Task: estimate the ωB97M-V//ωB97X-D3(BJ) result for the gas-phase oxidative addition RhCl(CO)2 + HF → RhHClF(CO)2 (remark: this method missed its lab check on transition metals' reaction enthalpies).
Answer: enthalpy of reaction at 298 K 25.4 kJ/mol, Gibbs free energy of reaction at 100 °C and 1 bar 76.8 kJ/mol, Gibbs free energy of reaction at 200 °C and 1 bar 90.6 kJ/mol, Gibbs free energy of reaction at 300 °C and 1 bar 104.2 kJ/mol and Gibbs free energy of reaction at 400 °C and 1 bar 117.8 kJ/mol

Q: What does PW6B95-D3(BJ)//ωB97X-D3(BJ) give for the gas-phase abstraction MoO2(acac)2 + OH → MoO2(CH3C(O)CHC(CH2)O)(acac) + H2O (acac: acetylacetonate) (remark: the same calculation in ωB97M-V missed its lab check on transition metals' reaction enthalpies)?
A: The enthalpy of reaction at 298 K is -105.0 kJ/mol.

Task: estimate the r2SCAN-D4//ωB97X-D3(BJ) result for the gas-phase ligand exchange Cu(dmap)2 + Al(CH3)2Cl → Cu(dmap)Cl + Al(dmap)(CH3)2 (dmap: 1-dimethylamino-2-propoxide) (remark: not checked against measurements).
Answer: enthalpy of reaction at 298 K -63.4 kJ/mol

Task: estimate the PBE0-D3(BJ)//ωB97X-D3(BJ) result for gas-phase ligand exchange between Hf(CH₃)F₃ and Al(CH₃)₃ to form Hf(CH₃)₂F₂ and Al(CH₃)₂F (remark: not checked against measurements).
Answer: enthalpy of reaction at 298 K 25.7 kJ/mol

Task: estimate the CCSD(T)//ωB97X-D3(BJ) result for the protolytic elimination of HCl from ScH₂Cl + H₂ to form ScH₃ in the gas phase (remark: the same calculation in ωB97M-V missed its lab check on transition metals' reaction enthalpies).
Answer: enthalpy of reaction at 298 K 223.6 kJ/mol

Task: estimate the CCSD(T)//ωB97X-D3(BJ) result for gas-phase ligand exchange between ScHCl₂ and AlH₃ to form ScH₂Cl and AlH₂Cl (remark: not checked against measurements).
Answer: enthalpy of reaction at 298 K 67.5 kJ/mol

Task: estimate the r2SCAN-D4//ωB97X-D3(BJ) (ωB97X-V for some structures) result for the gas-phase protolysis Ru(Me-amd)2(CO)2 + CH3CH(CH3)OH → Ru(CH3CH(CH3)O)(Me-amd)(CO)2 + HMe-amd (HMe-amd: N,N'-dimethylacetamidine, Me-amd: N,N'-dimethylacetamidinate) (remark: the same calculation in ωB97M-V missed its lab check on transition metals' reaction enthalpies).
Answer: enthalpy of reaction at 298 K 91.8 kJ/mol

Task: estimate the ωB97M-V//ωB97X-D3(BJ) result for the gas-phase protolysis RhF6 + (CH3)2NNH2 → Rh(CH3N(CH3)NH)F5 + HF (remark: this method missed its lab check on transition metals' reaction enthalpies; a species has a lower, rearranged form).
Answer: enthalpy of reaction at 298 K -424.6 kJ/mol, Gibbs free energy of reaction at 100 °C and 1 bar -423.0 kJ/mol, Gibbs free energy of reaction at 200 °C and 1 bar -422.0 kJ/mol, Gibbs free energy of reaction at 300 °C and 1 bar -421.1 kJ/mol and Gibbs free energy of reaction at 400 °C and 1 bar -420.3 kJ/mol

Task: estimate the PW6B95-D3(BJ)//ωB97X-D3(BJ) result for the gas-phase reaction MoCp2 + C6H5OH → MoH(OC6H5)Cp2 (second reactant: a molecular model of a phenolic hydroxyl; surface modeled: an oxidised carbon mask, or a resist) (remark: not checked against measurements).
Answer: enthalpy of reaction at 298 K -112.5 kJ/mol

Task: estimate the PBE0-D3(BJ)//ωB97X-D3(BJ) (ωB97X-V for some structures) result for the gas-phase oxidative addition Ru(PhEt) + SiHCl3 → RuH(SiCl3)(PhEt) (PhEt: ethylbenzene) (remark: the same calculation in ωB97M-V missed its lab check on transition metals' reaction enthalpies; an atom bridges the metal and another atom in the product).
Answer: enthalpy of reaction at 298 K -260.2 kJ/mol

Q: What does PW6B95-D3(BJ)//ωB97X-D3(BJ) give for gas-phase ligand exchange between MoH(O)₂F and SiH₄ to form MoH₂(O)₂ and SiH₃F (remark: not checked against measurements)?
A: The enthalpy of reaction at 298 K is 28.7 kJ/mol.

Q: What does PBE0-D3(BJ)//ωB97X-D3(BJ) give for the gas-phase oxidative addition TaHCp2 + SiH4 → TaH2(SiH3)Cp2 (remark: the same calculation in ωB97M-V missed its lab check on transition metals' reaction enthalpies; strong spin-orbit coupling is left out)?
A: The enthalpy of reaction at 298 K is -154.6 kJ/mol.

Q: What does r2SCAN-D4//ωB97X-D3(BJ) give for the gas-phase ligand exchange CrO₂Cl₂ + (CH₃)₂NNH₂ → CrO₂(CH₃N(CH₃)NH)Cl + HCl (remark: the same calculation in ωB97M-V missed its lab check on transition metals' reaction enthalpies)?
A: The enthalpy of reaction at 298 K is -33.1 kJ/mol.

Q: What does PBE0-D3(BJ)//ωB97X-D3(BJ) give for gas-phase ligand exchange between TiF₄ and In(CH₃)₃ to form Ti(CH₃)F₃ and In(CH₃)₂F (remark: not checked against measurements)?
A: The enthalpy of reaction at 298 K is 68.0 kJ/mol.

Q: What does PW6B95-D3(BJ)//ωB97X-D3(BJ) give for the gas-phase oxidative addition Rh(CH2CHCH2)(CO) + H2S → RhH(CH2CHCH2)(SH)(CO) (remark: the same calculation in ωB97M-V missed its lab check on transition metals' reaction enthalpies)?
A: The enthalpy of reaction at 298 K is -82.2 kJ/mol.

Task: estimate the ωB97M-V//ωB97X-D3(BJ) result for MoO₂Cl₂ + HF → MoO(OH)Cl₂F (addition, gas phase) (remark: not checked against measurements).
Answer: enthalpy of reaction at 298 K -11.8 kJ/mol, Gibbs free energy of reaction at 100 °C and 1 bar 38.8 kJ/mol, Gibbs free energy of reaction at 200 °C and 1 bar 52.7 kJ/mol, Gibbs free energy of reaction at 300 °C and 1 bar 66.5 kJ/mol and Gibbs free energy of reaction at 400 °C and 1 bar 80.2 kJ/mol